Simulation summary

Q: What does LAK ΔSCF on r2SCAN geometries give for a Ga atom (with a share of the trapped electrons; neighbours O at 1.88, 1.89 and 1.98 Å; nearest metal Ga at 2.60 Å; 1.68 Å from the defect) at an O vacancy (charge 0; the missing O was bonded to 1 In and 2 Ga; nearest metals Ga at 1.5 Å, Ga at 1.7 Å, In at 2.7 Å, Ga at 3.3 Å and Zn at 3.6 Å) in amorphous 3:2:1 indium-gallium-zinc oxide (remark: not checked against measurements; a learned potential made the glass)?
A: The Ga 2p binding energy relative to the average for gallium in the defect-free film is -0.40 eV.